DFT results

Q: What does r²SCAN give for the (100) surface of ordered Ge0.5SiSn0.5C (No. 44) (slab thickness = 9.3 Å)?
A: The surface energy σ is 1.64 J/m2.

Q: What does PET-MAD-S 1.6+D3(BJ) (machine-learned potential) give for the (100) surface of ordered AlP0.4As0.6 (No. 119) (slab thickness = 4.0 Å)?
A: The surface energy σ is 0.85 J/m2.